Within PBEsol, the band of the Si-O stretch of OH bonded to Hf and Si (one mode per cell) at the reacting site after the step Hf-O-H* + SiCl4 → Hf-O-SiCl3* + HCl (earlier: HfCl4 binds at O-H and loses Cl as HCl, then H2O replaces the grafted group's Cl with OH, releasing HCl (three times)) on α-cristobalite SiO2(101) with 4.9 single silanols per nm² (1.6 nm² cell) (remark: another conformer than in r2SCAN+rVV10; the product may have lower forms) is found to have a mean length of the stretching bonds of 1.683 Å.